Calculated properties

InTi₄N₃ (indium titanium nitride) (P6₃/mmc) was studied in r2SCAN meta-GGA, where its energy of the highest-frequency phonon mode equals 75 meV.

the Hf-Pt-Al compound Hf₆PtAl₂ (P6̄2m) was studied in PBEsol+SOC, where its energy of the highest-frequency phonon mode equals 39 meV.